Calculated properties

DFT-r2SCAN run on (Ga, Gd)-codoped w-AlN with Ga on 8.33% and Gd on 8.33% of cation sites, stress-free, one quasi-random Al40Ga4Gd4N48 cell, uniform polarization reversal through the layered hexagonal structure finished: spontaneous polarisation along c, taken as half the switched charge = 128.1 μC cm⁻²
DFT-PBEsol run on magnesium-doped wurtzite BeO (8.33% of cation sites), stress-free, one quasi-random Be44Mg4O48 cell, uniform polarization reversal through the layered hexagonal structure finished: spontaneous polarisation along c, taken as half the switched charge = 117.0 μC cm⁻²
DFT (LDA) run on (Ga, Gd)-codoped w-AlN with Ga on 4.17% and Gd on 4.17% of cation sites, stress-free, one quasi-random Al44Ga2Gd2N48 cell, uniform polarization reversal through the layered hexagonal structure finished: spontaneous polarisation along c, taken as half the switched charge = 132.6 μC cm⁻²
r²SCAN+rVV10 run on yttrium-doped wurtzite Al₀.₆₇Sc₀.₃₃N (16.7% of cation sites), (0001) film at -2% biaxial strain, one quasi-random Al24Sc16Y8N48 cell, uniform polarization reversal through the layered hexagonal structure finished: spontaneous polarisation along c, taken as half the switched charge = 104.4 μC cm⁻², mean anion–cation relative displacement = 1.085 Å, effective charge of an anion over its travel = -2.98 e